compound  space group  system  functional  remark  result
wurtzite AlN  P63mc  B on Al's site next to C on N's site, charge 0, spin 1/2, about C1 symmetry, nucleus: B with 1 C at 1.65 Å and 3 N at 1.66 to 1.69 Å, part of the defect, 1.65 Å from the atom with the most spin  DD-PBE0 on HSE06 geometries  -  isotropic ¹¹B hyperfine coupling a -19.9 MHz; axial ¹¹B hyperfine coupling b (A∥ = a + 2b) 1.35 MHz; quadrupole coupling eQVzz/h of ¹¹B -1.11 MHz; net spin on the atom (in its Voronoi cell) -0.009 electrons
non-crystalline SiO2 with 4.1 F atoms per square nanometre  -  ligand transfer F* + In(CH3)3 → CH3* + InF(CH3)2, which hands CH3 to a top Si atom (originally bonded to 3 O and 1 F), 1.45 nm^2 surface supercell  rev-vdW-DF2//r2SCAN+rVV10  r2SCAN+rVV10 missed its lab check on barriers; one patch of a glass that a learned potential made; the surface is metastable, as it has a lower form  activation barrier (from the adsorbed state) 1.26 eV; transition-state energy (relative to the separated reactants) 0.70 eV; reverse barrier (from the adsorbed products) 1.27 eV; overall barrier (largest rise from any state to a later one, desorption included) 1.26 eV
otherwise clean Si(111)-2x2 adatom structure  -  reaction F* + H* → HF(g) (recombinative desorption) at an adatom and the nearest rest atom (Ge-F and Ge-H), periodic surface cell, 1.54 nm²  r2SCAN+rVV10  -  F-H distance at the transition state (a bond that the reaction forms) 1.19 Å; Ge-H distance at the transition state (a bond that the reaction breaks) 1.79 Å; Ge-F distance at the transition state (a bond that the reaction breaks) 2.08 Å; lower bound on the transition state's imaginary frequency 785 cm-1
C in place of Si close to the boundary between the SiO2 film and the 4H-SiC(1-100) substrate  -  1.3 Å into the 4H-SiC from interface 2, at a site bonded to 3 C + 1 O, Fermi level at the VBM of 4H-SiC, against graphite and Si  HSE06  one site in one model; includes a wider rearrangement of the stack; its rebonding leaves an atom further out short of a bond; not checked against measurements  formation energy (charge +2) 5.95 eV
gallium interstitial in amorphous LaAlO3  -  charge state +2, averaged over the lowest-energy site in each cell  r²SCAN  a learned potential made the glass  Bader charge of Ga 1.33 e; net spin moment 1 μB
a-SiOₓ (x = 1.75, Si40O70 model)  -  reaction Si-Si + HCl → Si-Cl + H-Si of one molecule with one Si-Si bond, average of 3 typical bonds  r2SCAN+rVV10  barely checked against measurements; the glass is a bond-switching model; probably about 0.2 eV too low, to judge by coupled cluster on molecules; many such bonds gave no path  transition-state energy (relative to the free gas and the empty glass) 1.46 eV; activation barrier (from the molecule's lowest state beside the bond) 1.73 eV
tetragonal Ru2Al3 intermetallic  I4/mmm  helium trapped by the aluminum vacancy, most stable of the nonequivalent Al vacancy sites  PBEsol on rescaled r2SCAN geometries  not checked against measurements  log10 of the vacancies per host atom needed to trap half of the He (100 °C) -34.6; log10 of the vacancies per host atom needed to trap half of the He (400 °C) -19.5; log10 of the vacancies per host atom needed to trap half of the He (800 °C) -12.4
hydroxylated wurtzite ZnO(0001) surface with 5.6 OH per nm² in bridge sites  -  O atom (bonded to C, and to Zn of the surface; accepting an H bond from O) of intact adsorbed HCOOH, adsorbate coverage of 0.92 per nm²  PBEsol ΔSCF on r2SCAN+rVV10 geometries  not checked against measurements; the slab has an unscreened polarization field; at best metastable, as a reacted form is lower; a bond of the surface opens  core-level O 1s binding-energy shift (relative to O bonded to C in gaseous HCOOH) -4.44 eV